First-principles data

Within B3LYP-D4/C-PCM with no outer waters, the [Ru(C2H6O2)(H2O)4]3+ cation in aqueous media (octahedral, doublet, ligand bound by 2 alcohol OH, protonated at coordinated alcohol O ×2; ligand, in any protonation state: ethylene glycol) is found to have a highest vibrational wavenumber in the harmonic approximation of 3773 cm-1.
An H on metal at interstitial H (charge -1) in amorphous In-Ga-O with In:Ga = 2:1 was studied in HSE06 on r2SCAN geometries (remark: such values missed their lab check, which had only other elements; a learned potential made the glass; some sites include a lasting rearrangement of the glass; most sites probably have a lower form), where its ²H quadrupole coupling e²qQ/h (C_Q), average magnitude over 8 sites equals 0.056 MHz, its ²H nuclear quadrupole coupling constant C_Q (absolute value, minimum over 8 sites) equals 0.036 MHz, its ²H nuclear quadrupole coupling constant C_Q (absolute value, maximum over 8 sites) equals 0.081 MHz and its SD (1σ) of abs(C_Q) for ²H over 8 sites equals 0.016 MHz.
Randomly distributed substitutional Si on Ru sites in elemental ruthenium (P63/mmc) (6.2 defects per 100 lattice sites, static lattice, directionally averaged) was studied in r2SCAN + Kubo-Greenwood on PBEsol geometries (remark: not checked against measurements), where its electrical resistivity in the T → 0 limit equals 48.1 uOhm cm and its residual resistivity per unit defect concentration equals 7.7 μΩ cm per % of sites.
Within ωB97X-D3(BJ), gaseous RhO3⁺ (triplet, cation of: rhodium trioxide) (remark: a ground state's spin is unsure) is found to have a harmonic normal-mode frequency no. 1 of 6 counted from the lowest of 206 cm-1, a harmonic normal-mode frequency no. 2 of 6 counted from the lowest of 232 cm-1, a harmonic normal-mode frequency no. 3 of 6 counted from the lowest of 265 cm-1, a harmonic normal-mode frequency no. 4 of 6 counted from the lowest of 664 cm-1, a harmonic normal-mode frequency no. 5 of 6 counted from the lowest of 727 cm-1 and a harmonic normal-mode frequency no. 6 of 6 counted from the lowest of 782 cm-1.
Within r2SCAN+rVV10, a rearranged form of bare C54-TiSi2(001), after adsorbing 0.6 Cl per nm² (1.57 nm² surface cell) (remark: a rebuilt layer, which a real surface needn't reach) is found to have a Bader charge state (average net charge) of newly added Cl attached to 2 Ti of -0.72 e and a mean Cl-Ti bond distance for added Cl coordinated to 2 Ti of 2.447 angstrom.
Within DFT (r2SCAN), one B atom captured by the C monovacancy in tantalum(IV) carbide (Fm-3m) (B coordinated by 6 Ta) (remark: rough, from a coarse k-mesh) is found to have a V_rel of 1.7 Å³.
Si-C bond breaking in the SiF3-CH2SiH3 model cluster for SiC or SiCO (etch species: OH⁻, solvent: water) (3 additional explicit H₂O, etchant at 1 mol L⁻¹, associative reaction path) was studied in DLPNO-CCSD(T)/CBS//B3LYP-D4 plus ωB97M-V/SMD solvation (remark: this method missed its lab check; no saddle was found, so a constrained structure stands in for it), where its relative Gibbs energy of TS1 (Si-O bond forming and H transfer, 25 °C, separated reactants taken as zero) equals 38.4 kJ/mol.
Within DFT (r2SCAN), interstitial H next to interstitial H in anatase TiO2 (I41/amd) (charge +2) (remark: such values missed their lab check, which had only other elements) is found to have a mean initial-state Ti 2p binding energy shift of 4 atoms at 2.5 Å from the defect centre, relative to the pristine crystal of 0.01 eV and a mean initial-state Ti 2p binding energy shift of 2 atoms at 3.8 Å from the defect centre, relative to the pristine crystal of 0.20 eV.
the gas-phase oxidative addition Rh(hfac)(CO)2 + H2 → RhH2(hfac)(CO)2 (hfac: hexafluoroacetylacetonate) was studied in transition-state theory with Eckart tunneling on ωB97M-V//ωB97X-D3(BJ) (remark: this method missed its lab check on rates; may be far slower at low pressure), where its log10(k_∞/cm³ molecule⁻¹ s⁻¹) at 100 °C equals -23.4, its log10(k_∞/cm³ molecule⁻¹ s⁻¹) at 200 °C equals -20.8, its log10(k_∞/cm³ molecule⁻¹ s⁻¹) at 300 °C equals -19.2 and its log10(k_∞/cm³ molecule⁻¹ s⁻¹) at 400 °C equals -18.0.
Within r2SCAN on HSE06 geometries, the In(Si)-Sn(Si) associate in elemental silicon (charge 0, spin 1/2, about C3v symmetry, nucleus: Si with 3 Si at 2.34 to 2.35 Å and 1 Sn at 2.52 Å, 2.52 Å from the atom with the most spin, mean of 3 alike) (remark: the isotropic part lacks core polarization) is found to have a ²⁹Si a_iso of -0.81 MHz and a ²⁹Si anisotropic HFCC A_aniso (A∥ = A_iso + 2A_aniso) of -3.50 MHz.
The Ru(Ge) defect in germanium (0 charge state, lattice parameters fixed at experimental values) was studied in DFT (r2SCAN), where its mean QTAIM charge q(Ge) of 4 atoms 2.4 Å from the centre of the defect equals 0.09 e, its mean QTAIM charge q(Ge) of 12 atoms 4.0 Å from the centre of the defect equals -0.01 e and its net Bader charge of one germanium atom located 4.7 Å from the centre of the defect equals 0.00 e.
The B(C)-N(C) associate in 4H-carborundum (P63mc) (4H polytype, charge 0, on the C site with 4 Si at 1.89 Å and the C site with 4 Si at 1.88 to 1.90 Å, atom: B with 4 Si at 1.89 to 1.93 Å, part of the defect) was studied in r2SCAN ΔSCF (remark: such values missed their lab check, which had only other elements), where its B 1s core-level shift with respect to B_Si in the -1 charge state equals -3.46 eV, its initial-state term of ΔE_B(B 1s) (reference: B on the Si site, defect charge -1) equals -3.25 eV and its B 1s XPS shift due to final-state effects (referenced to boron substituting for silicon in the -1 charge state) equals -0.21 eV.